{"compound": "hydroxylated bixbyite Y2O3(111), with 3.1 bridging OH per nm²", "system": "reaction O-H* + Ti(NMe2)4 → O-Ti(NMe2)3* + HNMe2 (first ligand exchange), 1.94 nm² cell", "method": "r2SCAN+rVV10", "Bader charge of the reacting O atom at the transition state [e]": -1.33, "Bader charge of the reacting H atom at the transition state [e]": 0.55, "Bader charge of the reacting Ti atom at the transition state [e]": 2.12, "Bader charge of the reacting N atom at the transition state [e]": -1.21}
{"compound": "hydroxylated rutile-SnO2(110) carrying 4.7 terminal OH nm⁻² and 4.7 bridging OH nm⁻²", "system": "reaction O-H* + O-SnMe3* → (O)2SnMe2* + CH4 (later ligand exchange; following O-H* + SnMe4 → O-SnMe3* + CH4; the grafted Sn is bonded to one O of the surface), 1.29 nm² surface cell", "method": "r2SCAN+rVV10", "remark": "sensitive to the slab's thickness", "Bader charge of the reacting O atom at the transition state [e]": -1.27, "Bader charge of the reacting H atom at the transition state [e]": 0.50, "Bader charge of the reacting Sn atom at the transition state [e]": 1.96, "Bader charge of the reacting C atom at the transition state [e]": -0.46}
{"compound": "bare amorphous HfO2", "system": "etch step *HfF + HF(g) → *HfF-F + H (on 1 O), where F is shared with Hf (HF splitting its H-F bond; once the site has reacted with 1 HF), 1.19 nm² cell", "method": "r2SCAN+rVV10", "remark": "one patch of a glass that a learned potential made", "Bader charge of the reacting O atom at the transition state [e]": -1.35, "Bader charge of the reacting Hf atom at the transition state [e]": 2.74, "Bader charge of the reacting F atom at the transition state [e]": -0.77, "Bader charge of the reacting H atom at the transition state [e]": 0.66}
{"compound": "SiO2(101) (α-cristobalite, 4.9 single silanols/nm²)", "system": "reaction O-InMe2* + MeNH2 → O-InMe(NHMe)* + CH4 (co-reactant's ligand exchange; following O-H* + InMe3 → O-InMe2* + CH4; the grafted In is bonded to one O and one OH of the surface), 1.63 nm² supercell", "method": "r2SCAN+rVV10", "remark": "charges from the smooth valence density", "Bader charge on the reacting O atom in the transition state [e]": -1.50, "Bader charge on the reacting In atom in the transition state [e]": 1.60, "Bader charge on the reacting C atom in the transition state [e]": -0.41, "Bader charge on the reacting N atom in the transition state [e]": -1.27}
{"compound": "hydroxylated bixbyite In2O3(111), with 3.4 bridging OH per nm²", "system": "reaction O-H* + (O)2InMe* → (O)3In* + CH4 (later ligand exchange; following O-H* + InMe3 → O-InMe2* + CH4 and then O-H* + O-InMe2* → (O)2InMe* + CH4; the grafted In is bonded to three O of the surface), 1.78 nm² cell", "method": "r2SCAN+rVV10", "remark": "charge probably enters the slab's conduction band, so it's sensitive to the k-mesh and method; the saddle covers only a later part of the step", "Bader charge of the reacting O atom at the transition state [e]": -0.78, "Bader charge of the reacting H atom at the transition state [e]": 0.21, "Bader charge of the reacting In atom at the transition state [e]": 1.79, "Bader charge of the reacting C atom at the transition state [e]": -0.11}
{"compound": "hydroxylated wurtzite ZnO(0001), with 5.6 bridging OH per nm²", "system": "reaction O-H* + O-ZnMe* → (O)2Zn* + CH4 (later ligand exchange; following O-H* + ZnMe2 → O-ZnMe* + CH4; the grafted Zn is bonded to one O and one OH of the surface), 1.08 nm² cell", "method": "r2SCAN+rVV10", "remark": "the polar slab has an unscreened field; charges from the smooth valence density", "Bader charge on the reacting O atom in the transition state [e]": -1.23, "Bader charge on the reacting H atom in the transition state [e]": 0.37, "Bader charge on the reacting Zn atom in the transition state [e]": 1.19, "Bader charge on the reacting C atom in the transition state [e]": -0.29}